Computed values

LAK on r²SCAN geometries gives an O atom (bonded to 4 Zn; 3.76 Å from the defect) at interstitial H (charge -1; as H on metal; nearest metals Zn at 1.7 Å, In at 1.8 Å, Zn at 2.9 Å, Ga at 3.2 Å and In at 3.4 Å) in amorphous phase of InGaZnO<sub>4</sub> (270 K/ps quench) (remark: such values missed their lab check; a learned potential made the glass; usually not the lowest form at this charge; includes a lasting rearrangement of the glass) a ¹⁷O C_Q of 1.59 MHz.